a metal-ferroelectric-metal stack of (001)-oriented Pca2_1 HfO2 and Ni-terminated NiSi2(001) at zero bias (8-cation-layer film, CaF2-type NiSi2 electrodes strained to the film's lattice, monodomain, sharp interfaces, polarization referenced to the cubic fluorite phase) was studied in RPBE on r²SCAN+rVV10 geometries (remark: the same calculation in r2SCAN+rVV10 missed its lab check; the electrode is strained by up to 6.7%; includes any change in the interface's bonding), where its ferroelectric modulation of the electron barrier height (polarisation away from minus towards the electrode) equals -0.14 eV.